Calculated properties

## rhombohedral TmAu3Al7 (space group R-3c, no. 167)
DFT (r2SCAN) results
remark: metallic, and in good metals electrons carry most of the heat
electronic thermal conductivity by Wiedemann Franz at 300 K: 40 W/(m K)
bulk over shear modulus: 1.69
longitudinal sound speed: 5.05 km/s
transverse sound speed: 2.90 km/s
mean sound speed: 3.23 km/s
Debye temperature: 369 K
minimum lattice thermal conductivity: 0.89 W/(m K)

## Mg2Ti4CN (space group P-3m1)
DFT (r2SCAN) results
remark: metallic, and in good metals electrons carry most of the heat
electronic thermal conductivity by Wiedemann Franz at 300 K: 28 W/(m K)
bulk over shear modulus: 1.58
longitudinal sound speed: 7.41 km/s
transverse sound speed: 4.34 km/s
mean sound speed: 4.81 km/s
Debye temperature: 581 K
minimum lattice thermal conductivity: 1.5 W/(m K)

## tetragonal Y4Ru3Pd (space group P4/mmm, no. 123)
DFT (r2SCAN) results
remark: metallic, and in good metals electrons carry most of the heat
electronic thermal conductivity by Wiedemann Franz at 300 K: 100 W/(m K)
bulk over shear modulus: 2.40
longitudinal sound speed: 4.69 km/s
transverse sound speed: 2.43 km/s
mean sound speed: 2.72 km/s
Debye temperature: 298 K
minimum lattice thermal conductivity: 0.72 W/(m K)

## hexagonal Ti2Pd3Pt3 (space group P6_3/mmc, no. 194)
DFT (r2SCAN) results
remark: metallic, and in good metals electrons carry most of the heat
electronic thermal conductivity by Wiedemann Franz at 300 K: 19 W/(m K)
bulk over shear modulus: 2.21
longitudinal sound speed: 5.13 km/s
transverse sound speed: 2.73 km/s
mean sound speed: 3.05 km/s
Debye temperature: 369 K
minimum lattice thermal conductivity: 0.97 W/(m K)

## tetragonal ordered Hf0.5Zr0.5N (space group P4/mmm, no. 123)
DFT (r2SCAN) results
remark: metallic, and in good metals electrons carry most of the heat
electronic thermal conductivity by Wiedemann Franz at 300 K: 49 W/(m K)
bulk over shear modulus: 1.67
longitudinal sound speed: 6.85 km/s
transverse sound speed: 3.95 km/s
mean sound speed: 4.39 km/s
Debye temperature: 574 K
minimum lattice thermal conductivity: 1.6 W/(m K)

## rhombohedral AuSn2 (space group R-3m, no. 166)
DFT (r2SCAN) results
remark: metallic, and in good metals electrons carry most of the heat
electronic thermal conductivity by Wiedemann Franz at 300 K (PBEsol): 47 W/(m K)
bulk over shear modulus: 5.37
longitudinal sound speed: 3.05 km/s
transverse sound speed: 1.18 km/s
mean sound speed: 1.34 km/s
Debye temperature: 136 K
minimum lattice thermal conductivity: 0.35 W/(m K)

## orthorhombic CaYPtGa (space group Amm2, no. 38)
DFT (r2SCAN) results
remark: metallic, and in good metals electrons carry most of the heat
electronic thermal conductivity by Wiedemann Franz at 300 K: 12 W/(m K)
bulk over shear modulus: 2.89
longitudinal sound speed: 3.75 km/s
transverse sound speed: 1.83 km/s
mean sound speed: 2.05 km/s
Debye temperature: 213 K
minimum lattice thermal conductivity: 0.50 W/(m K)

## tetragonal Er2Mg2Ru (space group I4/mmm, no. 139)
DFT (r2SCAN) results
remark: metallic, and in good metals electrons carry most of the heat
electronic thermal conductivity by Wiedemann Franz at 300 K: 64 W/(m K)
bulk over shear modulus: 1.71
longitudinal sound speed: 3.84 km/s
transverse sound speed: 2.20 km/s
mean sound speed: 2.45 km/s
Debye temperature: 256 K
minimum lattice thermal conductivity: 0.57 W/(m K)

## orthorhombic HoPtGa (space group Pnma, no. 62)
DFT (r2SCAN) results
remark: metallic, and in good metals electrons carry most of the heat
electronic thermal conductivity by Wiedemann Franz at 300 K: 22 W/(m K)
bulk over shear modulus: 3.61
longitudinal sound speed: 3.74 km/s
transverse sound speed: 1.68 km/s
mean sound speed: 1.89 km/s
Debye temperature: 211 K
minimum lattice thermal conductivity: 0.55 W/(m K)

## rhombohedral Ta2V3W (space group R-3m, no. 166)
DFT (r2SCAN) results
remark: metallic, and in good metals electrons carry most of the heat
electronic thermal conductivity by Wiedemann Franz at 300 K: 55 W/(m K)
bulk over shear modulus: 2.48
longitudinal sound speed: 5.33 km/s
transverse sound speed: 2.73 km/s
mean sound speed: 3.06 km/s
Debye temperature: 365 K
minimum lattice thermal conductivity: 0.97 W/(m K)

## rhombohedral Hf2InC (space group R-3m, no. 166)
DFT (r2SCAN) results
remark: metallic, and in good metals electrons carry most of the heat
electronic thermal conductivity by Wiedemann Franz at 300 K: 59 W/(m K)
bulk over shear modulus: 1.45
longitudinal sound speed: 4.79 km/s
transverse sound speed: 2.87 km/s
mean sound speed: 3.17 km/s
Debye temperature: 363 K
minimum lattice thermal conductivity: 0.87 W/(m K)
observed: Hf2InC (211 MAX phase, P63/mmc): Debye temperature = 330 K (calorimetric)

## tetragonal ZrRh2Pd (space group P4/mmm, no. 123)
DFT (r2SCAN) results
remark: metallic, and in good metals electrons carry most of the heat
electronic thermal conductivity by Wiedemann Franz at 300 K: 49 W/(m K)
bulk over shear modulus: 2.09
longitudinal sound speed: 5.69 km/s
transverse sound speed: 3.08 km/s
mean sound speed: 3.43 km/s
Debye temperature: 411 K
minimum lattice thermal conductivity: 1.1 W/(m K)

## rhombohedral SrY2Al9 (space group R-3m, no. 166)
DFT (r2SCAN) results
remark: metallic, and in good metals electrons carry most of the heat
electronic thermal conductivity by Wiedemann Franz at 300 K: 26 W/(m K)
bulk over shear modulus: 1.81
longitudinal sound speed: 6.10 km/s
transverse sound speed: 3.44 km/s
mean sound speed: 3.82 km/s
Debye temperature: 418 K
minimum lattice thermal conductivity: 0.97 W/(m K)

## cubic Mg4Rh7As6 (space group Im-3m, no. 229)
DFT (r2SCAN) results
remark: metallic, and in good metals electrons carry most of the heat
electronic thermal conductivity by Wiedemann Franz at 300 K: 12 W/(m K)
bulk over shear modulus: 2.13
longitudinal sound speed: 5.52 km/s
transverse sound speed: 2.97 km/s
mean sound speed: 3.31 km/s
Debye temperature: 395 K
minimum lattice thermal conductivity: 1.0 W/(m K)

## monoclinic Ni3PtSi4 (space group P2_1/m, no. 11)
DFT (r2SCAN) results
remark: metallic, and in good metals electrons carry most of the heat
electronic thermal conductivity by Wiedemann Franz at 300 K: 44 W/(m K)
bulk over shear modulus: 2.01
longitudinal sound speed: 6.22 km/s
transverse sound speed: 3.40 km/s
mean sound speed: 3.79 km/s
Debye temperature: 484 K
minimum lattice thermal conductivity: 1.3 W/(m K)

## rhombohedral VB3 (space group R-3m, no. 166)
DFT (r2SCAN) results
remark: metallic, and in good metals electrons carry most of the heat
electronic thermal conductivity by Wiedemann Franz at 300 K: 20 W/(m K)
bulk over shear modulus: 1.18
longitudinal sound speed: 11.5 km/s
transverse sound speed: 7.26 km/s
mean sound speed: 7.99 km/s
Debye temperature: 1202 K
minimum lattice thermal conductivity: 3.7 W/(m K)